{"compound": "gaseous (tert-butylimido)tris(diethylamido)tantalum (Ta(NtBu)(NEt2)3)", "system": "Ta atom (bonded to 4 N), isolated molecule", "method": "PBEsol ΔSCF on r2SCAN+rVV10 geometries", "remark": "its lab check passed, but lacked some of these elements; less sure for a transition metal in a compound", "Ta 4f7/2 binding energy shift relative to Ta bonded to 5 Cl in gas-phase TaCl5 [eV]": -4.80}
{"compound": "intermediate in the aqueous oxidation of the Si-Si bond of Si(SiH3)2(OH)-SiH3 (a cluster model of silicon) by ClO⁻", "system": "3 further explicit waters, etchant at 1 mol/L, multistep oxidation; at this point: with the bond whole", "method": "B3LYP-D4/C-PCM", "Si(central)–Si(leaving) bond length [Å]": 2.351}
{"compound": "cubic copper (Cu)", "space_group": "Fm-3m, #225", "system": "H bound to a monovacancy, H next to 5 Cu", "method": "r2SCAN+rVV10 on rescaled r2SCAN geometries", "vacancy trapping energy of interstitial hydrogen neglecting zero-point energy (positive when trapping is favorable) [eV]": 0.30, "vacancy trap binding energy for the hydrogen interstitial (attraction positive, r2SCAN ZPVE included) [eV]": 0.30}
{"compound": "hexagonal elemental ruthenium (Ru)", "space_group": "P6_3/mmc, #194", "system": "molybdenum as a solute on the (0001) face, unreconstructed, with the A step (close-packed, with a square microfacet), on the vicinal (01-19) surface with terraces 10.5 Å wide on average, between A and B steps in turn, one Mo per 8.1 Å of step, with Mo as an adatom on the terrace, in an hcp hollow", "method": "r2SCAN+rVV10 on rescaled PBEsol geometries", "Mo magnetic moment [μB]": 0.0}
{"compound": "AlMe2Cl adsorbed on bare wurtzite ZnO(10-10)", "system": "coverage 0.75 per nm², intact", "method": "r2SCAN+rVV10", "remark": "at best metastable, as a reacted form is lower in r2SCAN+rVV10", "E_def(surface) [eV]": 0.53, "E_def(adsorbate) [eV]": 0.73, "interaction energy of the deformed adsorbate and surface [eV]": -4.12, "non-local dispersion part of the adsorption energy [eV]": -0.40}
{"compound": "amorphous In-Ga-Zn oxide (In:Ga:Zn = 3:1:1)", "system": "Ga atom (bonded to 4 O at 1.85 to 1.89 Å), defect-free, quenched sample 4", "method": "LAK on r2SCAN geometries", "remark": "such values missed their lab check; a learned potential made the glass", "⁷¹Ga quadrupole coupling constant (C_Q) [MHz]": 27.7}
{"compound": "bare W(110)", "system": "Si atom (bonded to N and 3 C; one of 2 alike) of intact adsorbed SiMe3(NHSiMe3), coverage 0.88 per nm²", "method": "r2SCAN on r2SCAN+rVV10 geometries", "remark": "at best metastable, as a reacted form is lower", "Bader atomic charge q(Si) in the electronic ground state [e]": 2.85, "Bader charge of Si with the core hole (hole charge included) [e]": 2.05, "gain in QTAIM electron population of the adsorbate due to the core hole (exaggerates the charge transfer)": 0.44}
{"compound": "amorphous In-Zn oxide (In:Zn = 1:2)", "system": "O atom (bonded to 1 In and 3 Zn; 3.38 Å from the defect) at an O vacancy (charge +2; the missing O was bonded to 3 In and 1 Zn; nearest metals In at 2.3 Å, Zn at 2.5 Å, In at 2.7 Å, In at 3.2 Å and In at 3.3 Å)", "method": "LAK on r2SCAN geometries", "remark": "such values missed their lab check; a learned potential made the glass", "nuclear quadrupole coupling constant C_Q of ¹⁷O [MHz]": -1.66}
{"compound": "amorphous GeO2 with one added Cu atom", "system": "charge +1, Fermi level at mid-gap, mean over cells' lowest sites", "method": "DD-PBE0 on r2SCAN geometries", "remark": "not checked against measurements; a learned potential made the glass", "insertion energy relative to an isolated Cu atom [eV]": -3.55}
{"compound": "amorphous InGaZnO4 (cooled at 270 K/ps)", "system": "Zn atom (bonded to 3 O; 2.67 Å from the defect) at interstitial H (charge -1; as a hydroxyl; nearest metals Ga at 2.6 Å, Zn at 2.6 Å, Ga at 2.7 Å, Zn at 2.7 Å and In at 3.0 Å)", "method": "HSE06 on r2SCAN geometries", "remark": "such values missed their lab check; a learned potential made the glass; it may ionize in a larger cell; metals trap two of the electrons, and in HSE06 such forms are almost never as stable as charge +1; includes a lasting rearrangement of the glass", "zinc-67 quadrupolar coupling C_Q [MHz]": 35.7}
{"compound": "the reaction CH3NH* → CH2NH* + H* on Ni/Si-terminated NiSi(111)", "method": "harmonic transition-state theory on optB88-vdW//rev-vdW-DF2", "remark": "the same calculation in rev-vdW-DF2 missed its lab check on barriers; the barrier may be too low, as DFT didn't follow the whole path", "log10 of the rate constant of the forward reaction in s⁻¹ at 200 °C": 2.5, "log10 of the rate constant of the forward reaction in s⁻¹ at 300 °C": 4.1, "log10 of the rate constant of the forward reaction in s⁻¹ at 400 °C": 5.2, "log10 of the reverse rate coefficient in s⁻¹ per surface site at 300 °C, for unit coverages of the reacting species": 1.8}
{"compound": "H-passivated Si(001)-(2×1) with −1.5% biaxial in-plane strain", "system": "reaction H* + H* → H2(g) (recombinative desorption) at neighbouring atoms of two dimers in one row (Si-H and Si-H), 2.29 nm² cell", "method": "HSE06-D3(BJ)//r2SCAN+rVV10", "remark": "r2SCAN+rVV10 missed its lab check on barriers", "ΔE‡ [eV]": 2.31, "backward barrier from the adsorbed products [eV]": 0.04, "maximum uphill energy along the full pathway through desorption, from any state to any later one [eV]": 2.35}
{"compound": "wurtzite AlN with Y on 33.3% of the cation sites", "system": "(0001) film at +2% biaxial strain, one quasi-random Al32Y16N48 cell, single domain", "method": "LDA", "remark": "the same calculation in r2SCAN+rVV10 missed its lab check", "substrate-clamped piezoelectric constant d33,f in the out-of-plane direction [pm/V]": 13.21}
{"compound": "aqueous cleavage of the Si-Si bond of Si(OSiH3)(SiH3)(OH)-SiH3 (a cluster model of silicon with oxygen) by HF", "system": "3 further explicit waters, etchant at 1 mol/L, associative path", "method": "PBE0-D3(BJ)/SMD//B3LYP-D4", "remark": "this method missed its lab check; the change with temperature is unreliable", "log₁₀(k_TST/s⁻¹) per bond (80 °C, [etchant] = 1 M)": -0.1}
{"compound": "low-cristobalite SiO2(101) (single-silanol coverage: 4.9 nm⁻²)", "system": "band of the bend of OH bonded to Si (one mode per cell) at the reacting site after the step O-HfCl3* + H2S → O-HfCl2(SH)* + HCl (earlier: HfCl4 binds at O-H and loses Cl as HCl), 1.6 nm² cell", "method": "r2SCAN+rVV10", "remark": "such values missed their lab check in r2SCAN+rVV10; the product may have lower forms", "harmonic vibrational wavenumber ν̃ [cm^-1]": 1015}
{"compound": "a-SiBCN (8 at.% H, Si28B24N54C8H10 supercell)", "system": "reaction B-C + H2 → B-H + H-C of one molecule with one B-C bond, at one 1.64 Å bond picked for a low transition state, with the attacked B bonded to 1 N and 2 C, and the leaving C to 2 B and 2 Si at angles of 91°, 117° and 121° to the bond", "method": "PBE0-D3(BJ) on r2SCAN+rVV10 geometries", "remark": "the same calculation in r2SCAN+rVV10 missed its lab check on reaction energies; the glass is a bond-switching model; this glass's gap and easiest reactions may be those of defects", "product-state energy with the free molecule plus empty glass as the zero of energy (negative = more stable) [eV]": -1.19}
{"compound": "polar orthorhombic hafnium(IV) oxide", "space_group": "Pca2_1, #29", "system": "Hf-site Al adjacent to Hf-site Si, charge -3, C1 symmetry, local vibrational mode: the 2nd highest of 2", "method": "RPBE at r2SCAN's lattice", "remark": "its lab check passed, but had no case like this; may lie within the host's longitudinal optical band", "ω_harm [cm^-1]": 774}
{"compound": "cubic carbon (C)", "space_group": "Fd-3m, #227", "system": "Ga on a lattice site, net spin 2 μB at charge +1 and 1 μB at charge 0", "method": "DD-r2SCAN", "remark": "such barriers missed their lab check, and real ones can be far lower", "Marcus-theory energy barrier to hole capture, initial charge 0 [eV]": 0.00}
{"compound": "amorphous 1:1:4 indium-gallium-zinc oxide", "system": "Ga atom (bonded to 4 O; 3.42 Å from the defect) at an O vacancy (charge +2; the missing O was bonded to 1 In and 3 Zn; nearest metals Zn at 2.4 Å, Zn at 2.4 Å, Zn at 2.4 Å, In at 2.6 Å and Zn at 3.1 Å)", "method": "HSE06 on r2SCAN geometries", "remark": "such values missed their lab check; a learned potential made the glass; includes a lasting rearrangement of the glass", "⁷¹Ga quadrupole coupling constant (C_Q) [MHz]": 16.2}
{"compound": "the reaction Mo((CH3)3CN)2(N(CH3)2)(NH3)* → Mo((CH3)3CN)2(N(CH3)2)(NH2)* + H* on Mo/N-terminated β-Mo2N(001)", "method": "harmonic transition-state theory on RPBE//rev-vdW-DF2", "remark": "the program warned about an electronic state; only an estimate, as no saddle converged", "log10 of the rate constant of the forward reaction in s⁻¹ at 200 °C": 6.1, "log10 of the rate constant of the forward reaction in s⁻¹ at 300 °C": 7.2, "log10 of the rate constant of the forward reaction in s⁻¹ at 400 °C": 7.9, "log10 of the reverse rate coefficient in s⁻¹ per surface site at 300 °C, for unit coverages of the reacting species": -4.9}
{"compound": "layered hexagonal (held flat) AlN with Sc on 16.7% of the cation sites", "system": "stress-free, one quasi-random Al40Sc8N48 cell", "method": "LDA", "remark": "not checked against measurements", "energy referenced to the wurtzite polymorph [meV per formula unit]": 98.0}
{"compound": "O_i in a-In-Ga-Zn-O (In:Ga:Zn = 2:1:1)", "system": "at a site where it rests at charge 0 as a peroxide ion, with O bonded to Zn at 2.06 Å, In at 2.18 Å, In at 2.40 Å, and O bonded to In at 2.16 Å, In at 2.19 Å, Zn at 2.28 Å, Fermi level at the conduction band minimum, against ½O2", "method": "DD-PBE0", "remark": "a learned potential made the glass; not checked against measurements, and a related check on crystals missed; one site in one model", "formation energy in charge state 0 [eV]": 0.98, "formation energy in charge state -2 [eV]": -1.34}
{"compound": "beta-Ga2O3", "space_group": "C2/m", "system": "Hf on Ga's site next to interstitial H, charge 0, at a 6-fold site of Ga, Cs symmetry", "method": "PBEsol at r2SCAN's lattice", "mean H–Ga distance over 2 neighbors of the defect H atom in a 80-site cell with one k-point [Å]": 1.846}
{"compound": "second transition state in the aqueous oxidation of the Ge-Si bond of GeH(SiH3)F-SiH3 (a cluster model of SiGe) by HO2⁻", "system": "3 further explicit waters, etchant at 1 mol/L, multistep oxidation; at this point: Si-O forms and Ge-O breaks", "method": "ωB97M-V/SMD//B3LYP-D4", "remark": "the vibrations don't confirm a saddle", "WBI(Ge–Si_leaving)": 0.96, "IAO charge on the central Ge atom [e]": 0.53, "IAO atomic charge on the departing Si atom [e]": 0.45}